Simulation summary

Formula & Case & Method & Remark & Quadrupole coupling C_Q of ¹¹⁵In [MHz] & Field-gradient asymmetry η \\
\hline
amorphous InGaZnO4 of low density (4.75 g/cm³) & In atom (bonded to 5 O; 3.93 Å from the defect) at interstitial H (charge +1; as a hydroxyl; nearest metals In at 2.7 Å, In at 2.8 Å, Zn at 2.9 Å, In at 3.2 Å and In at 3.6 Å) & r²SCAN & such values missed their lab check, which had only other elements; a learned potential made the glass; includes a lasting rearrangement of the glass & 223 & 0.86 \\